Simulation summary

crystal, space group, functional, result
NbPd9Sn2, "P4/mmm, No. 123", DFT-r2SCAN, E_f -0.47 eV/atom
La3Zn2Al, P-3m1, DFT-r2SCAN, electron occupation of the 3p subshell per aluminum atom 2.1; occupied Al 3p band center relative to the Fermi level -1.30 eV